Computed values

hydroxylated cubic bixbyite Y2O3(111) (3.1 bridging OH/nm²), O atom (in C2H5O; bonded to C, and to Y of the surface; accepting 2 H bonds from O) of reacted EtOH (split into C2H5O (on Y) and H (on O)), θ = 0.52 nm⁻²
functional: r2SCAN+rVV10
remark: other products may be lower
O–C bond length: 1.38 angstrom
r(O_ads–Y_surf): 2.19 angstrom
min. accepted H-bond length (H···A, donor O): 2.04 angstrom
height relative to the topmost heavy atom of the surface before adsorption: 0.7 angstrom

amorphous SiO2 with a surface OH density of 4.1 nm⁻², O atom (in a molecule with no bond to the surface; bonded to C; accepting 2 H bonds from O) of intact adsorbed HCHO, θ = 0.69 nm⁻²
functional: r2SCAN+rVV10
remark: one small patch, and a learned potential made the glass; the surface is metastable, as it has a lower form; at best metastable, as a reacted form is lower
O–C bond length: 1.21 angstrom
min. accepted H-bond length (H···A, donor O): 1.84 angstrom
height relative to the topmost heavy atom of the surface before adsorption: -0.5 angstrom

hydroxylated α-Al2O3(0001), with 15.3 bridging OH per nm², O atom (in C5CrO5; bonded to C; 2.7 Å above the adsorbate-free surface's top heavy atom; one of 4 alike) of the adsorbed product of the step Cr(CO)6 → Cr(CO)5* + CO, coverage 0.73 per nm²
functional: r2SCAN+rVV10
remark: the product may have lower forms
O–C bond length: 1.15 angstrom

C [Fd-3m], B on C's site next to O on C's site, charge -2, C1 symmetry
functional: PBEsol at r2SCAN's lattice
bond length r(O–C) in the defect centre: 1.353 angstrom
bond length r(B–O) in the defect centre: 1.452 angstrom

clean Cu(100) surface, O atom (in C5O5W; bonded to C; one of 5 alike) of reacted W(CO)6 (split into C5O5W (on Cu) and CO (on Cu)), θ = 0.99 nm⁻²
functional: r2SCAN+rVV10
remark: other products may be lower
O–C bond length: 1.16 angstrom
height relative to the topmost heavy atom of the surface before adsorption: 2.7 angstrom

hydroxylated hexagonal La2O3(0001) (10.0 OH/nm²), O atom (bonded to C; accepting 3 H bonds from O) of intact adsorbed hexafluoroacetylacetone (enol), θ = 0.83 nm⁻²
functional: r2SCAN+rVV10
remark: one of several forms of this termination; the surface is metastable, as it has a lower form; a bond of the surface opens
O–C bond length: 1.30 angstrom
min. accepted H-bond length (H···A, donor O): 1.66 angstrom
height relative to the topmost heavy atom of the surface before adsorption: 1.6 angstrom

hydroxylated monoclinic HfO2(-111), with 2.3 terminal OH, 2.3 bridging OH and 2.3 H2O per nm², O atom (in C5HF6O2; bonded to C; accepting 2 H bonds from O) of reacted hexafluoroacetylacetone (enol) (split into C5HF6O2 (on Hf) and H (on O)), coverage 0.76 per nm²
functional: r2SCAN+rVV10
remark: other products may be lower
O–C bond length: 1.24 angstrom
min. accepted H-bond length (H···A, donor O): 1.56 angstrom
height relative to the topmost heavy atom of the surface before adsorption: 0.9 angstrom